crystal	symmetry	system	method	remark	result
polar orthorhombic (Pca21) Hf0.5Zr0.5O2 with Al on 12.5% of the cation sites and Mo on 6.25% of the cation sites	-	stress-free, one quasi-random Hf13Zr13Al4Mo2O64 cell, uniform polarization reversal with oxygen crossing the cation planes, through Pbcm	HSE06 on r2SCAN+rVV10 geometries	-	computed band gap (at the transition state) 2.25 eV
In-doped (10$\bar{1}$3)[1$\bar{2}$10] symmetric tilt GB in hcp Ru	-	one impurity atom per 0.67 nm²	RPBE	the same calculation in r2SCAN missed its lab check	segregation energy at the preferred site with respect to the substitutional position in bulk Ru (negative = exothermic) -0.87 eV
free-standing ZrO$_{2}$ slab (parent phase: polar orthorhombic Pca21, orientation: (100), cation layers: 6)	-	polar c axis, 1×2 surface cell (51 Å²), unpassivated, 2 Sm_Zr + 1 V_O per cell, Sm in the surface cation layer	LDA on r2SCAN+rVV10 geometries	not checked against measurements; the doped film is only metastable	E$_{sol}$, Sm from bixbyite Sm$_{2}$O$_{3}$, monoclinic ZrO$_{2}$ given off -0.187 eV per Sm; ΔE$_{vac}$(doped) − ΔE$_{vac}$(undoped) with ΔE$_{vac}$ taken as dopant-side face minus far face -1.33 eV
reaction Al(N(CH$_{3}$)$_{2}$)2I* → Al(N(CH$_{3}$)$_{2}$)2* + I* on Al/Cu-terminated η2-CuAl(001) (axes b < c < a)	-	-	harmonic transition-state theory on rev-vdW-DF2	this method missed its lab check on barriers	log₁₀ of the forward rate constant k$_{f}$ (s⁻¹) at 200 °C 6.4; log₁₀ of the forward rate constant k$_{f}$ (s⁻¹) at 300 °C 7.6; log₁₀ of the forward rate constant k$_{f}$ (s⁻¹) at 400 °C 8.4; log10 k$_{b}$ (s⁻¹ per site, unit coverages) at 300 °C 6.6; log₁₀ of the surface reaction probability per collision from the gas phase at 300 °C 0.0
S at the Σ11 (113)[1$\bar{1}$0] symmetric tilt grain boundary of fcc Ag	-	one solute per 0.70 nm² of GB, occupying the most loosely packed Ag site	r2SCAN meta-GGA	this method missed its lab check	segregation energy from substitutional solution in bulk silver (negative when the solute is bound) 0.04 eV
rhombohedral LaAlO$_{3}$	R$\bar{3}$c	Cr dopant on an Al site, N↑ − N↓ equivalent to 2 μB at q = +1 and 3 μB at q = 0	DD-r2SCAN	the carrier changes its orbital on the way; such barriers missed their lab check, and real ones can be far lower	Marcus activation energy for hole capture by the defect in charge state 0 0.08 eV
O_i point defect near the interface of a-Al$_{2}$O$_{3}$ on a-SiO$_{2}$	-	0.9 Å from interface 2 in a-Al$_{2}$O$_{3}$, bonded to 4 Al for q = +2 and to 4 Al for q = -2	HSE06 hybrid DFT	one site in one model; the defect moves or rebonds away from this site; this method missed its lab check	A$_{iso}$(17O) of the atom with the highest spin population, q = +1 -55.5 MHz
underdense amorphous InGaZnO$_{4}$ of density 5.53 g/cm³	-	O atom (of those within 4 Å) whose 1s level changes most at an O vacancy (charge +2)	r2SCAN with half a core hole	such values missed their lab check; a learned potential made the glass; some sites include a lasting rearrangement of the glass	per-atom defect-induced shift of the O K-edge onset, averaged over the 3 O sites coordinated by 2 In, 1 Ga and 1 Zn -0.32 eV; per-atom defect-induced shift of the O K-edge onset, averaged over the 4 O sites coordinated by 1 In, 1 Ga and 1 Zn -0.35 eV; per-atom defect-induced shift of the O K-edge onset, averaged over the 4 O sites coordinated by 1 In, 1 Ga and 2 Zn -0.28 eV; average shift in the center of gravity of the O K-edge absorption spectrum relative to the same atom without the defect (33 sites) -0.19 eV; first-moment (centroid) shift ΔE of the O K-edge absorption versus the same atom in the defect-free host, lowest of 33 sites -0.68 eV; shift in the center of gravity of the O K-edge absorption spectrum relative to the same atom in the defect-free structure, highest value among 33 sites 0.59 eV
intermediate of the gas-phase reaction RuCp2 + Si(OH)(OSiH3)3 → RuCp(OH) + Si(OSiH3)3(cyclo[CHCHCHCHCH])	-	singlet, with both the old and the new bonds; second reactant: a molecular model of a lone silanol; surface modeled: silica	ωB97X-D3(BJ)	-	entropy difference ΔS vs. free reactants (298 K, 1 bar) -231.2 J/(mol K); Hirshfeld fragment charge (first reactant) 0.41 e
a-InGaZnO (In:Ga:Zn = 1:4:1) with one O atom replaced by Cl	-	site mean, E$_{F}$ set to the CBM, μ values = ½E(Cl$_{2}$) and ½E(O$_{2}$)	HSE06 hybrid DFT	a learned potential made the glass; not checked against measurements	energy of formation for charge state +1 2.35 eV
sapphire (Al$_{2}$O$_{3}$)	-	Ga dopant on an Al site adjacent to a Si dopant on an Al site, charge 0, spin 1/2, about C3 symmetry, nucleus: O with 4 Al at 1.86 to 2.00 Å, 3.09 Å from the atom with the most spin, mean of 3 alike	r2SCAN on HSE06 geometries	this charge is never the stable one	¹⁷O quadrupolar coupling constant C$_{Q}$ 2.17 MHz; N↑ − N↓ in the atom's Voronoi cell 0.007 electrons
clean Pd(111) surface	-	surface Pd atom (bonded to 9 Pd, and to O of the adsorbate; 0.1 Å above the adsorbate-free surface's top heavy atom) beside intact adsorbed iPrOH, adsorption density 0.95 nm⁻²	r2SCAN+rVV10	-	minimum Pd–Pd bond length 2.76 Å; max. Pd-Pd bond distance 2.80 Å; substrate–adsorbate bond distance d(Pd–O) 2.30 Å